a slab model of the orthorhombic Pca21 HfO2 (001) surface (free-standing, 12 cation layers) (polar axis c, with 1 × (F⁻ added on the positive face and O replaced by F on the negative face) per 26 Å² cell) was studied in r2SCAN on r2SCAN+rVV10 geometries (remark: not checked against measurements; rough, as the bare film leaves this phase), where its energy of reaction of HF with the clean slab to give surface charges and H2O, per charge pair (negative if downhill) equals -1.873 eV.

Within one-shot HSE06 on r2SCAN+rVV10 orbitals and geometries, a free-standing (001) film of 4 cation layers cut from tetragonal (P42/nmc) ZrO2 (indexed on a 3.6 × 3.6 × 5.2 Å cell, with 2 H2O taken up on each face per 26 Å² cell) (remark: the same calculation in r2SCAN+rVV10 missed its lab check; the film left that phase as it relaxed, and what it became depends on the search) is found to have an E_ads per H2O on the clean slab (negative if exothermic) of -1.065 eV.